Within GGA-PBEsol, In4AlAs5 [R3m] (+3% shear strain between [0001] and [1-100]) is found to have an energy relative to the unstrained cell of 1.845 meV/atom and a shear stress of 0.721 GPa. Cd2 Cl6 Zn1 [P3̄m1] (+1.5% axial strain in the [112̄0] direction) was studied in r²SCAN+D3(BJ) (remark: doubtful), where its hole mass (harmonic mean over directions) equals 1.647 m_e. Within CHGNet 0.3.0 (machine-learned potential), cubic Laves phase ScAl₂ is found to have a volume of 18.1 Å³/atom. N5 Nb2 Ta2 Ti1 [I4/mmm] was studied in PET-OMAD-S (machine-learned potential), where its elastic constant C44 equals 99.44 GPa.